compound  case  theory  remark  Zn 2p3/2 binding energy (referenced to the vacuum level of the adsorbate-free surface, calibrated to one measured line) [eV]
fluorinated wurtzite ZnO(10-10), with 11.9 F per nm²  surface Zn atom (bonded to 2 F and O, and to F of the adsorbate; 1.1 Å below the adsorbate-free surface's top heavy atom) beside reacted F2 (split into 2 × F (on Zn)), coverage 0.75 per nm²  HSE06 ΔSCF on r2SCAN+rVV10 geometries  its lab check passed, but had no case like this; the surface is metastable, as it has a lower form; its calibration, in a metal, may not carry over; other products may be lower  1029.28